6-layer stack of BN in Ab Bc Ca Bc Ab Bc stacking, registry given bottom first, anions in caps | HSE06 on r²SCAN+rVV10 geometries (remark: not checked against measurements) | share of the CBM partial charge density in layer 5 from the bottom 9 % | share of the CBM partial charge density in layer 6 from the bottom 2 %